Simulation summary

At the r2SCAN + spin-orbit coupling level, Ag2In2Te3S [C2] (remark: The undoped crystal's own electrons and holes change the coefficient by 10 μV/K or more up to 10¹⁸ per cm³ at 600 K and up to 10¹⁹ at 900 K, and the second set's often at heavier doping and lower temperature too. Those values, of which some even have their sign reversed, hang on the gap, and on giving electrons and holes the same relaxation time. r2SCAN usually makes a gap too narrow. HSE06 gives these bands a gap of 0.94 eV) shows a relaxation-time-normalized electrical conductivity of the undoped crystal at room temperature of 3.6e-05 ×10¹⁸ per Ω m s, a relaxation-time-normalized electrical conductivity of the undoped crystal at 600 K of 0.018 ×10¹⁸ per Ω m s and a relaxation-time-normalized electrical conductivity of the undoped crystal at 900 K of 0.18 ×10¹⁸ per Ω m s.

According to r2SCAN + spin-orbit coupling, Ba3Mg2Cu2Sb4 [P-3m1] (remark: The undoped crystal's own electrons and holes change the coefficient by 10 μV/K or more up to 10¹⁹ per cm³ at 600 K and up to 10¹⁹ at 900 K, and the second set's often at heavier doping and lower temperature too. Those values hang on the gap, and on giving electrons and holes the same relaxation time. r2SCAN usually makes a gap too narrow. HSE06 gives these bands a gap of 0.56 eV) has an undoped conductivity σ along lattice vector a divided by scattering time τ at room temperature of 0.016 ×10¹⁸ per Ω m s, an undoped conductivity σ along lattice vector a divided by scattering time τ at 600 K of 0.59 ×10¹⁸ per Ω m s, an undoped conductivity σ along lattice vector a divided by scattering time τ at 900 K of 2.4 ×10¹⁸ per Ω m s, a ratio of c-axis electrical conductivity to relaxation time at room temperature without doping of 0.0020 ×10¹⁸ per Ω m s, a ratio of c-axis electrical conductivity to relaxation time at 600 K without doping of 0.046 ×10¹⁸ per Ω m s and a ratio of c-axis electrical conductivity to relaxation time at 900 K without doping of 0.14 ×10¹⁸ per Ω m s.

According to r2SCAN + spin-orbit coupling, Ag2HgSnTe2S2 [C2] (remark: The undoped crystal's own electrons and holes change the coefficient by 10 μV/K or more up to 10¹⁸ per cm³ at 300 K, up to 10¹⁹ at 600 K and up to 10²⁰ at 900 K, and the second set's often at heavier doping and lower temperature too. Those values, of which some even have their sign reversed, hang on the gap, and on giving electrons and holes the same relaxation time. r2SCAN usually makes a gap too narrow. HSE06 gives these bands a gap of 0.58 eV) has an undoped σ/τ along the least conducting axis at room temperature of 0.026 ×10¹⁸ per Ω m s, an undoped σ/τ along the least conducting axis at 600 K of 0.41 ×10¹⁸ per Ω m s and an undoped σ/τ along the least conducting axis at 900 K of 1.4 ×10¹⁸ per Ω m s.

According to r2SCAN + spin-orbit coupling, ordered Hg0.25Cd0.75S [Pmn21] has a relaxation-time-normalized electrical conductivity of the undoped crystal at 900 K of 0.0050 ×10¹⁸ per Ω m s.

At the HSE06 + spin-orbit coupling level, MgTiNi2Sb2 [I-42d] shows a relaxation-time-normalized electrical conductivity of the undoped crystal at room temperature of 6.2e-05 ×10¹⁸ per Ω m s, a relaxation-time-normalized electrical conductivity of the undoped crystal at 600 K of 0.036 ×10¹⁸ per Ω m s and a relaxation-time-normalized electrical conductivity of the undoped crystal at 900 K of 0.42 ×10¹⁸ per Ω m s.

According to HSE06 + spin-orbit coupling, TeSe2 [C2] has an intrinsic σ/τ along the most conductive axis at 600 K of 0.00044 ×10¹⁸ per Ω m s, an intrinsic σ/τ along the most conductive axis at 900 K of 0.028 ×10¹⁸ per Ω m s, an undoped σ/τ along the second-best conducting axis at 600 K of 0.00021 ×10¹⁸ per Ω m s, an undoped σ/τ along the second-best conducting axis at 900 K of 0.013 ×10¹⁸ per Ω m s, an undoped σ/τ along the least conducting axis at 600 K of 0.00018 ×10¹⁸ per Ω m s and an undoped σ/τ along the least conducting axis at 900 K of 0.011 ×10¹⁸ per Ω m s.

According to HSE06 + spin-orbit coupling, MgSiAsP [Cc] has an intrinsic σ/τ along the most conductive axis at 900 K of 4.5e-05 ×10¹⁸ per Ω m s, an undoped σ/τ along the second-best conducting axis at 900 K of 4.4e-05 ×10¹⁸ per Ω m s and an undoped σ/τ along the least conducting axis at 900 K of 4.3e-05 ×10¹⁸ per Ω m s.

At the HSE06 + spin-orbit coupling level, Cu2HgSnSe2S2 [Fmm2] shows an undoped conductivity σ along lattice vector a divided by scattering time τ at room temperature of 3.4e-05 ×10¹⁸ per Ω m s, an undoped conductivity σ along lattice vector a divided by scattering time τ at 600 K of 0.020 ×10¹⁸ per Ω m s, an undoped conductivity σ along lattice vector a divided by scattering time τ at 900 K of 0.21 ×10¹⁸ per Ω m s, a σbb/τ at zero doping and T = 300 K of 3e-05 ×10¹⁸ per Ω m s, a σbb/τ at zero doping and T = 600 K of 0.019 ×10¹⁸ per Ω m s and a σbb/τ at zero doping and T = 900 K of 0.20 ×10¹⁸ per Ω m s.

At the r2SCAN + spin-orbit coupling level, ordered BaTe0.5Se2.5 [Cm] (remark: The undoped crystal's own electrons and holes change the coefficient by 10 μV/K or more up to 10¹⁸ per cm³ at 600 K and up to 10¹⁹ at 900 K, and the second set's often at heavier doping and lower temperature too. Those values, of which some even have their sign reversed, hang on the gap, and on giving electrons and holes the same relaxation time. r2SCAN usually makes a gap too narrow. HSE06 gives these bands a gap of 0.99 eV) shows an intrinsic σ/τ along the most conductive axis at room temperature of 3e-05 ×10¹⁸ per Ω m s, an intrinsic σ/τ along the most conductive axis at 600 K of 0.036 ×10¹⁸ per Ω m s, an intrinsic σ/τ along the most conductive axis at 900 K of 0.50 ×10¹⁸ per Ω m s, an undoped σ/τ along the second-best conducting axis at room temperature of 2e-05 ×10¹⁸ per Ω m s, an undoped σ/τ along the second-best conducting axis at 600 K of 0.029 ×10¹⁸ per Ω m s and an undoped σ/τ along the second-best conducting axis at 900 K of 0.45 ×10¹⁸ per Ω m s.

According to HSE06 + spin-orbit coupling, CuGa3As2Se2 [P-4m2] has a relaxation-time-normalized electrical conductivity of the undoped crystal at 600 K of 0.00044 ×10¹⁸ per Ω m s and a relaxation-time-normalized electrical conductivity of the undoped crystal at 900 K of 0.017 ×10¹⁸ per Ω m s.

At the HSE06 + spin-orbit coupling level, Hg3O2Cl2 [P21/c] shows a relaxation-time-normalized electrical conductivity of the undoped crystal at 900 K of 0.0039 ×10¹⁸ per Ω m s.

According to r2SCAN + spin-orbit coupling, Sr3Rh8B6 [Fmmm] (remark: The undoped crystal's own electrons and holes change the coefficient by 10 μV/K or more up to 10²¹ per cm³ at 300 K, up to 10²¹ at 600 K and up to 10²¹ at 900 K, and the second set's often at heavier doping and lower temperature too. Those values, of which some even have their sign reversed, hang on the overlap, and on giving electrons and holes the same relaxation time. r2SCAN can close a real gap. HSE06 gives these bands no gap) has a relaxation-time-normalized electrical conductivity of the undoped crystal at room temperature of 210 ×10¹⁸ per Ω m s, a relaxation-time-normalized electrical conductivity of the undoped crystal at 600 K of 200 ×10¹⁸ per Ω m s and a relaxation-time-normalized electrical conductivity of the undoped crystal at 900 K of 200 ×10¹⁸ per Ω m s.

According to HSE06 + spin-orbit coupling, NbRhSi [Pnma] has an undoped conductivity σ along lattice vector a divided by scattering time τ at room temperature of 55 ×10¹⁸ per Ω m s, an undoped conductivity σ along lattice vector a divided by scattering time τ at 600 K of 57 ×10¹⁸ per Ω m s, an undoped conductivity σ along lattice vector a divided by scattering time τ at 900 K of 60 ×10¹⁸ per Ω m s, a σbb/τ at zero doping and T = 300 K of 81 ×10¹⁸ per Ω m s, a σbb/τ at zero doping and T = 600 K of 84 ×10¹⁸ per Ω m s and a σbb/τ at zero doping and T = 900 K of 89 ×10¹⁸ per Ω m s.

According to r2SCAN + spin-orbit coupling, V2O5 [Cc] has an intrinsic σ/τ along the most conductive axis at 900 K of 0.00013 ×10¹⁸ per Ω m s, an undoped σ/τ along the second-best conducting axis at 900 K of 5.2e-05 ×10¹⁸ per Ω m s and an undoped σ/τ along the least conducting axis at 900 K of 3.4e-05 ×10¹⁸ per Ω m s.

At the HSE06 + spin-orbit coupling level, RhBi2 [P-1] shows a relaxation-time-normalized electrical conductivity of the undoped crystal at room temperature of 43 ×10¹⁸ per Ω m s, a relaxation-time-normalized electrical conductivity of the undoped crystal at 600 K of 47 ×10¹⁸ per Ω m s and a relaxation-time-normalized electrical conductivity of the undoped crystal at 900 K of 52 ×10¹⁸ per Ω m s.

At the r2SCAN + spin-orbit coupling level, KPrPdO3 [C2/m] (remark: The undoped crystal's own electrons and holes change the coefficient by 10 μV/K or more up to 10¹⁸ per cm³ at 600 K and up to 10²⁰ at 900 K, and the second set's often at heavier doping and lower temperature too. Those values, of which some even have their sign reversed, hang on the gap, and on giving electrons and holes the same relaxation time. r2SCAN usually makes a gap too narrow. In the DFT code and without spin-orbit coupling, HSE06 gives these bands a gap of 2.33 eV) shows a relaxation-time-normalized electrical conductivity of the undoped crystal at 600 K of 0.013 ×10¹⁸ per Ω m s and a relaxation-time-normalized electrical conductivity of the undoped crystal at 900 K of 0.28 ×10¹⁸ per Ω m s.

According to r2SCAN + spin-orbit coupling, HgCd2S3 [Cmc21] (remark: The undoped crystal's own electrons and holes change the coefficient by 10 μV/K or more up to 10¹⁸ per cm³ at 900 K, and the second set's often at heavier doping and lower temperature too. Those values hang on the gap, and on giving electrons and holes the same relaxation time. r2SCAN usually makes a gap too narrow. HSE06 gives these bands a gap of 1.60 eV) has an undoped conductivity σ along lattice vector a divided by scattering time τ at 600 K of 0.00024 ×10¹⁸ per Ω m s, an undoped conductivity σ along lattice vector a divided by scattering time τ at 900 K of 0.012 ×10¹⁸ per Ω m s, a σbb/τ at zero doping and T = 600 K of 0.00025 ×10¹⁸ per Ω m s, a σbb/τ at zero doping and T = 900 K of 0.012 ×10¹⁸ per Ω m s, a ratio of c-axis electrical conductivity to relaxation time at 600 K without doping of 0.00026 ×10¹⁸ per Ω m s and a ratio of c-axis electrical conductivity to relaxation time at 900 K without doping of 0.013 ×10¹⁸ per Ω m s.

At the HSE06 + spin-orbit coupling level, CoAs2 [Pnnm] shows a ratio of c-axis electrical conductivity to relaxation time at room temperature without doping of 720 ×10¹⁸ per Ω m s, a ratio of c-axis electrical conductivity to relaxation time at 600 K without doping of 730 ×10¹⁸ per Ω m s and a ratio of c-axis electrical conductivity to relaxation time at 900 K without doping of 730 ×10¹⁸ per Ω m s.

According to HSE06 + spin-orbit coupling, Cu2ZnSnTe3Se [Cm] has a relaxation-time-normalized electrical conductivity of the undoped crystal at room temperature of 0.0044 ×10¹⁸ per Ω m s, a relaxation-time-normalized electrical conductivity of the undoped crystal at 600 K of 0.18 ×10¹⁸ per Ω m s and a relaxation-time-normalized electrical conductivity of the undoped crystal at 900 K of 0.83 ×10¹⁸ per Ω m s.

According to r2SCAN + spin-orbit coupling, TiSe3 [P21/m] (remark: The undoped crystal's own electrons and holes change the coefficient by 10 μV/K or more up to 10¹⁹ per cm³ at 300 K, up to 10²⁰ at 600 K and up to 10²⁰ at 900 K, and the second set's often at heavier doping and lower temperature too. Those values, of which some even have their sign reversed, hang on the gap, and on giving electrons and holes the same relaxation time. r2SCAN usually makes a gap too narrow. HSE06 gives these bands a gap of 0.46 eV) has a relaxation-time-normalized electrical conductivity of the undoped crystal at room temperature of 0.32 ×10¹⁸ per Ω m s, a relaxation-time-normalized electrical conductivity of the undoped crystal at 600 K of 3.2 ×10¹⁸ per Ω m s and a relaxation-time-normalized electrical conductivity of the undoped crystal at 900 K of 8.7 ×10¹⁸ per Ω m s.

According to r2SCAN + spin-orbit coupling, Cu2CdGeTe2S2 [Fmm2] (remark: The undoped crystal's own electrons and holes change the coefficient by 10 μV/K or more up to 10¹⁸ per cm³ at 300 K, up to 10¹⁹ at 600 K and up to 10²⁰ at 900 K, and the second set's often at heavier doping and lower temperature too. Those values, of which some even have their sign reversed, hang on the gap, and on giving electrons and holes the same relaxation time. r2SCAN usually makes a gap too narrow. HSE06 gives these bands a gap of 0.72 eV) has a relaxation-time-normalized electrical conductivity of the undoped crystal at room temperature of 0.024 ×10¹⁸ per Ω m s, a relaxation-time-normalized electrical conductivity of the undoped crystal at 600 K of 0.57 ×10¹⁸ per Ω m s and a relaxation-time-normalized electrical conductivity of the undoped crystal at 900 K of 2.2 ×10¹⁸ per Ω m s.

At the r2SCAN + spin-orbit coupling level, RhB [P63/mmc] (remark: The undoped crystal's own electrons and holes change the coefficient by 10 μV/K or more up to 10²¹ per cm³ at 300 K, up to 10²¹ at 600 K and up to 10²¹ at 900 K, and the second set's often at heavier doping and lower temperature too. Those values hang on the overlap, and on giving electrons and holes the same relaxation time. r2SCAN can close a real gap. HSE06 gives these bands no gap) shows an undoped conductivity σ along lattice vector a divided by scattering time τ at room temperature of 430 ×10¹⁸ per Ω m s, an undoped conductivity σ along lattice vector a divided by scattering time τ at 600 K of 430 ×10¹⁸ per Ω m s, an undoped conductivity σ along lattice vector a divided by scattering time τ at 900 K of 430 ×10¹⁸ per Ω m s, a ratio of c-axis electrical conductivity to relaxation time at room temperature without doping of 560 ×10¹⁸ per Ω m s, a ratio of c-axis electrical conductivity to relaxation time at 600 K without doping of 560 ×10¹⁸ per Ω m s and a ratio of c-axis electrical conductivity to relaxation time at 900 K without doping of 560 ×10¹⁸ per Ω m s.

According to r2SCAN + spin-orbit coupling, AgHg2AlTe4 [I-42m] (remark: The undoped crystal's own electrons and holes change the coefficient by 10 μV/K or more up to 10¹⁸ per cm³ at 600 K and up to 10¹⁹ at 900 K, and the second set's often at heavier doping and lower temperature too. Those values, of which some even have their sign reversed, hang on the gap, and on giving electrons and holes the same relaxation time. r2SCAN usually makes a gap too narrow. HSE06 gives these bands a gap of 0.74 eV) has a relaxation-time-normalized electrical conductivity of the undoped crystal at room temperature of 0.0014 ×10¹⁸ per Ω m s, a relaxation-time-normalized electrical conductivity of the undoped crystal at 600 K of 0.10 ×10¹⁸ per Ω m s and a relaxation-time-normalized electrical conductivity of the undoped crystal at 900 K of 0.53 ×10¹⁸ per Ω m s.

At the r2SCAN + spin-orbit coupling level, AgCu2PS4 [I-42m] shows a relaxation-time-normalized electrical conductivity of the undoped crystal at 900 K of 0.00045 ×10¹⁸ per Ω m s.